Computed values

We ran PET-OMat-S (machine-learned potential) on Pd<sub>11</sub>NiCo<sub>2</sub>Sb<sub>2</sub> (No. 139) and found that its cell volume per atom is 15 Å³ per atom.

When In<sub>Pd</sub> (site 1 of 3) in ZnPd<sub>4</sub>Ca<sub>2</sub>Ge<sub>3</sub> (No. 115) (site fraction 1/16) is calculated with DFT (r2SCAN), the lattice parameter a is 4.261 angstrom, the unit cell dimension c is 10.40 angstrom, the mean dopant–neighbour distance over the 4 closest atoms is 2.696 angstrom and the relative change in volume per atom is 1.006 %.

When Co<sub>9</sub>ThSi<sub>2</sub> (No. 141) is calculated with hybrid DFT (HSE06), the density of states within about 0.4 eV of the Fermi energy is 0.341 states/eV per atom, the DOS spin polarization near E<sub>F</sub> is 7.16 % and the largest atomic spin magnetic moment is 1.900 Bohr magnetons.

We ran DFT (r2SCAN) on the (10-10) surface of Ca3RhIn3Ge2 (P-62m) (12.7 Å film) and found that its work function Φ is 3.1 eV.

We ran r2SCAN+D3(BJ) on Au<sub>As</sub><sup>×</sup> in Au<sub>3</sub>K<sub>3</sub>As<sub>2</sub> (No. 166) (vs. pure elements, 32 atoms/cell) (remark: doubtful: it includes the strain energy of another functional's geometry) and found that its formation enthalpy is 1.8 eV.

We ran DFT (r2SCAN) on a neutral H interstitial in SrCa2CuF8 (P-1) (36-atom cell) and found that its total spin magnetic moment of the cell is 2 Bohr magnetons and its largest atomic spin magnetic moment is 0.632 Bohr magnetons.

We ran N12 on GaCoCr<sub>2</sub>O<sub>6</sub> (No. 146) and found that its largest atomic spin magnetic moment is 2.683 Bohr magnetons.

We ran r2SCAN+rVV10+SOC on Cd substituting for Ga (site 2 of 5) in Y2PdGa7 (P-4m2) (1 in 28) (remark: doubtful: it includes the strain energy of another functional's geometry) and found that its ΔE<sub>sub</sub> is 0.0 eV.

When a neutral H interstitial in Ag2Cr3TaS8 (P2/m) (28-atom cell) is calculated with PBEsol+U (remark: not the ground state), the total spin magnetic moment of the cell is 19 Bohr magnetons and the largest atomic spin magnetic moment is 3.260 Bohr magnetons.

We ran hybrid DFT (HSE06) on a film with its surfaces parallel to the (100) planes of Zn<sub>3</sub>AuCa (≈8 Å thick, Au → Cu substitution at the outermost Au sites) and found that its density of states within about 0.2 eV of the Fermi energy is 0.393 states/eV per atom.

We ran DFT (PBEsol) on Cu<sub>3</sub>Ni<sub>2</sub>Pt (No. 156) and found that its magnetic moment per atom is 0.1 μB per atom.

When the (100) face of SnSc<sub>5</sub>Te<sub>5</sub> (No. 12) (slab thickness = 12.2 Å) is calculated with hybrid DFT (HSE06), the work function Φ is 3.8 eV.

We ran r2SCAN+SOC on the (10-11) surface of BaZn2Bi2 (P-3m1) (7.2 Å film) (remark: doubtful: it includes the strain energy of another functional's geometry) and found that its surface energy is 0.3 J m-2.

When Va<sub>Zr</sub><sup>×</sup> in a sheet of TiZr<sub>3</sub>S<sub>8</sub> (36-site supercell) is calculated with DFT (r2SCAN), the ionization potential (IP) is 6.7 eV.

When Ag<sub>2</sub>RbKO<sub>4</sub> (No. 38) is calculated with AM05, the enthalpy of mixing ΔH<sub>mix</sub> from the Cmcm end members RbAgO<sub>2</sub> and KAgO<sub>2</sub> is 4.314 meV per atom.

We ran DFT (r2SCAN) on NiCu<sub>2</sub>AsS<sub>4</sub> (No. 121) and found that its cell volume per atom is 18 Å³ per atom.